DFT results

GGA-PBEsol gives a neutral vacant Sn site (next to 1 C) in Sn3Si3CGe5 in Cm (supercell of 36 atoms) a density of states within about 0.4 eV of the Fermi energy of 0.213 states/eV per atom.

HSE predicts that neutral As on the Al site (next to 1 As and 3 P) in In4Al4P3As5 in Cm (supercell of 32 atoms) has a mean radial displacement of the defect's first coordination shell (positive outward) of 0.124 angstrom and a maximum atomic displacement in the host lattice of 0.193 angstrom.

GFN1-xTB (tight binding) predicts that CaTi2O4 in Cmcm has a Debye temperature ΘD from the average sound velocity of 731.5 K.

LDA gives the (100) YbRu2Ge2 surface in I4/mmm (film thickness 10.5 Å) a work function Φ of 4.53 eV.